First-principles data

* TiF4 adsorbed on Al-terminated Al3Ti(110) precovered with 5.7 C2H5 per nm², 1.4 nm² cell: rev-vdW-DF2 (remark: this method missed its lab check on clean surfaces; the surface itself rearranges; the layer rearranges into a higher form than its reference, and a lower one may exist; an adsorbed state may be short-lived) adsorption energy E_ads (negative = bound) -0.63 eV, change in adsorption energy relative to the clean surface (positive = weaker binding) 1.70 eV
* ScCp2Cl adsorbed on Al/Sc-terminated Al3Sc(111) precovered with 6.9 Cl per nm², 2.03 nm² surface supercell: r2SCAN+rVV10//rev-vdW-DF2 (remark: the same calculation in rev-vdW-DF2 missed its lab check on clean surfaces; an adsorbed state may be short-lived) adsorption energy E_ads (negative = bound) -1.18 eV, change in adsorption energy relative to the clean surface (positive = weaker binding) 0.23 eV
* atomic N adsorbed on GaAs(100)-(2×2), ending in As-S pairs, coverage of 0.78 × 10¹⁴ cm⁻²: HSE06-D3//r2SCAN+rVV10 (remark: not checked against measurements) adsorption energy (negative if bound) -3.79 eV, adsorption energy with respect to 1/2 N2(g) 1.12 eV
* AlH(CH3)I on Al/Cu-terminated η2-CuAl(001) (axis setting b < c < a): r2SCAN+rVV10//rev-vdW-DF2 (remark: the same calculation in rev-vdW-DF2 missed its lab check) adsorption energy E_ads (negative = bound) -2.35 eV, formation energy referenced to solid Al and gas-phase CH4, HI and H2 -2.18 eV
* RuCp2 adsorbed on GaN(0001), with three F for every four top Ga atoms, coverage 0.95 per nm², intact: rev-vdW-DF2//r2SCAN+rVV10 (remark: not checked against measurements; the slab has an unscreened polarization field; a bond of the surface opens) adsorption energy (negative if bound) -1.30 eV
* GaMe3 adsorbed on bare amorphous Al2O3, non-dissociative adsorption, θ = 0.90 nm⁻²: RPBE-D3//r2SCAN+rVV10 (remark: not checked against measurements; partly dissociated, with a bond stretched by over 18%; one small patch, and a learned potential made the glass; at best metastable, as a reacted form is lower in r2SCAN+rVV10) adsorption energy (negative if bound) -1.59 eV
* adsorbed MoO2Br2 on Si-terminated Mo3Si(110) carrying 14.8 pre-adsorbed H per nm², 1.35 nm² surface supercell: optB88-vdW//rev-vdW-DF2 (remark: the same calculation in rev-vdW-DF2 missed its lab check on clean surfaces; the layer rearranges into a higher form than its reference, and a lower one may exist) adsorption energy E_ads (negative = bound) -2.88 eV
* GeH4 on the bare InP(110) surface, non-dissociative adsorption, θ = 0.68 nm⁻²: RPBE-D3//r2SCAN+rVV10 (remark: the same calculation in r2SCAN+rVV10 missed its lab check) adsorption energy (negative if bound) -0.27 eV